First-principles data

monoclinic HfO2 (space group P21/c), S on O's site next to S on O's site, charge -1, spin 1/2, on the O site with 3 Hf at a mean 2.08 Å and the O site with 3 Hf at a mean 2.08 Å, about C1 symmetry, nucleus: Hf with 7 O at 2.04 to 2.20 Å, 4.02 Å from the atom with the most spin by PBEsol on HSE06 geometries (remark: hardly checked against measurements for such a metal; the orbital term is left out, and may be large; the isotropic part lacks core polarization) -> isotropic hyperfine coupling constant of ¹⁷⁷Hf 35.6 MHz, axial part (A∥ − A_iso)/2 of the ¹⁷⁷Hf hyperfine tensor -0.86 MHz